With DFT-r2SCAN, we obtain for B6TaZr2 (P6/mmm) an interband ε2 (0.5 eV) of 29, an interband ε2 (0.75 eV) of 25, an interband ε2 (1 eV) of 19, an interband ε2 (1.25 eV) of 18, an interband ε2 (1.5 eV) of 15 and an interband ε2 (2 eV) of 14. Calculations on MoOs3 (P63/mmc) with DFT-r2SCAN yield an interband ε2 (0.5 eV) of 84, an interband ε2 (0.75 eV) of 50, an interband ε2 (1 eV) of 41, an interband ε2 (1.25 eV) of 32, an interband ε2 (1.5 eV) of 22 and an interband ε2 (2 eV) of 20.